Simulation summary

| crystal | case | theory | remark | isotropic ¹³C hyperfine coupling a [MHz] | axial ¹³C hyperfine coupling b (A∥ = a + 2b) [MHz] | net spin on the atom (in its Voronoi cell) [electrons] |
|---|---|---|---|---|---|---|
| β-SiC | substitutional Au on the Si site (Au_Si), 3C polytype, charge +1, spin 1, about C1 symmetry, nucleus: C with 4 Si at 1.88 to 1.89 Å, 5.48 Å from the atom with the most spin, mean of 2 alike | PBEsol on HSE06 geometries | the ground state is unsure | 6.43 | 2.06 | 0.038 |